First-principles data

| Crystal | Symmetry | System | experiment | Functional | Remark | Result |
|---|---|---|---|---|---|---|
| PtRuNi2Si2 | P4mm, No. 99 | - | - | vdW-DF-C09 | - | average DOS within approximately ±0.4 eV of the Fermi level 0.734 states/eV per atom |
| GeSi5 | I-4m2 | - | - | HSE | - | calculated smallest direct gap 1.160 eV |
| rhombohedral BaTiO3 | - | +2.4% biaxial strain parallel to (0001) | unstrained BaTiO3 (tetragonal, P4mm): band gap 3.2 eV | r2SCANh | - | calculated band-gap energy 3.8 eV |
| CsMg4Bi3 | P4/mmm, No. 123 | - | - | GGA-PBEsol | without LO-TO splitting | highest-frequency Γ mode without LO–TO splitting 255 cm-1 |
| LaGa6Al | P4/mmm, No. 123 | - | - | HSE | without LO-TO splitting | highest-frequency Γ mode without LO–TO splitting 288 cm-1 |
| Co2RuSi2 | I4/mmm, No. 139 | +1% biaxial strain parallel to (001) | - | GGA-PBEsol | - | cell volume per atom 12 Å³ per atom |
| YCu3P | P4mm, No. 99 | - | - | GGA-PBEsol | - | calculated band-gap energy 0.0 eV |
| ZrGaCd2 | I4/mmm | - | - | HSE | - | average DOS within approximately ±0.2 eV of the Fermi level 0.647 states/eV per atom; mean Fermi speed 5.359 10⁵ m/s; C11 101.5 GPa; C12 117.2 GPa; C13 56.87 GPa; C33 92.20 GPa |
| Y4Sc2WO12 | P1, No. 1 | - | - | PET-MAD-S 1.6 (machine-learned potential) | - | bulk elastic modulus 150 GPa |
| CsYTe2 | R3m, No. 160 | - | - | r²SCAN | - | ΔEf -1.7 eV per atom |
| Zr6Ta3Ir2Rh | Cmmm, No. 65 | +0.75% biaxial strain parallel to (100) | - | HSE | - | cell volume per atom 19 Å³ per atom |
| Si3C | P-3m1, No. 164 | - | - | GFN1-xTB (tight binding) | - | cell volume per atom 16 Å³ per atom |
| Mg6Hf2ZrIn3 | C2/m, No. 12 | external pressure of 4 GPa | - | r2SCAN+rVV10 | - | average DOS within approximately ±0.4 eV of the Fermi level 0.395 states/eV per atom |
| NbFeCoSi | F-43m | - | - | r²SCAN | - | average DOS within approximately ±0.2 eV of the Fermi level 0.222 states/eV per atom; mean Fermi speed 2.809 10⁵ m/s; spin polarisation in the vicinity of the Fermi level 96.81 %; Voigt–Reuss–Hill shear modulus 93.49 GPa; VRH-averaged elastic modulus E 247.5 GPa; C11 329.5 GPa |
| ZrVS3Se | P3m1 | - | - | r2SCAN+rVV10 | - | total magnetic moment per atom 0.2 Bohr magnetons per atom |
| CaGaPO | P3m1, No. 156 | - | - | r²SCAN | - | density ρ 3.644 g/cc; average nearest-neighbor distance ⟨dNN⟩ 2.110 Å; unit cell dimension a 3.776 Å; cell length c 5.786 Å; average of the 3 shortest interatomic distances from the Ca site 2.323 Å |
| Ba2P | I41/amd | - | - | GGA-PBEsol | - | cell volume per atom 46 Å³ per atom |
| LaAuSb | P3m1, No. 156 | - | - | HSE | - | lowest zone-centre optic mode frequency (negative when imaginary) 62.08 cm-1 |
| Na2MgHgF6 | R3, No. 146 | - | - | r²SCAN | - | calculated band-gap energy 3.6 eV |
| Cs3AuCl2 | I4/mmm, No. 139 | - | - | mBEEF | - | ΔEf -1.7 eV per atom |
| Mg2ZnS3 | Cc, No. 9 | - | - | GGA-PBEsol | - | static dielectric constant 7 |
| CdTl2SiSe4 | I-42m, No. 121 | - | - | SOGGA11 | doubtful: it relaxed to a cell whose proportions differ from the given one's by over 8% | lowest zone-centre optic mode frequency (negative when imaginary) -72.82 cm-1; ⟨ε∞⟩ 5.293; n_avg (long-wavelength limit, mean over directions) 2.301 |
| MoFe4 | Fmmm, No. 69 | - | - | LDA (VWN) | - | average DOS within approximately ±0.4 eV of the Fermi level 0.901 states/eV per atom; spin polarisation in the vicinity of the Fermi level 10.88 %; largest on-site spin moment 2.454 μB |
| TaMnIr2 | I-4m2 | - | - | HSE | not the ground state; without LO-TO splitting | highest-frequency Γ mode without LO–TO splitting 246 cm-1 |